Simulation summary

Calculations on the second configuration of the Σ9(221) grain boundary in molybdenum with r²SCAN (our DFT code, on a learned potential's structure, mesh ang: 28, transmission mesh ang: 130) yield a specific grain boundary resistance of 0.944 fΩ m².
With LDA (CP2K, on a learned potential's structure, grid ry: 600, mesh ang: 28, transmission mesh ang: 130), we obtain for the Σ3(111) grain boundary of molybdenum with solute S in interstice 1 a specific grain boundary resistance of 1.065 fΩ m².
With r²SCAN (CP2K, on a learned potential's structure, transmission mesh ang: 130), we obtain for a Σ7(0001) twist grain boundary in ruthenium a specific grain boundary resistance of 0.541 fΩ m².
Calculations on a Σ9(114) copper bicrystal with a substitutional oxygen impurity at the small-volume boundary site with LDA (SIESTA, on a learned potential's structure, single-ζ, mesh ang: 28, transmission mesh ang: 130) yield a specific grain boundary resistance of 0.507 fΩ m².
With r²SCAN (CP2K, on a learned potential's structure, mesh ang: 28, transmission mesh ang: 130), we obtain for a Σ5(310) grain boundary in Cu, second form a specific grain boundary resistance of 0.202 fΩ m².
With r²SCAN (our DFT code, on a learned potential's structure, cutoff ev: 600), we obtain for the C-doped Ru (31-40) GB (model 2, substitution at the expanded site) a specific grain boundary resistance of 1.009 fΩ m².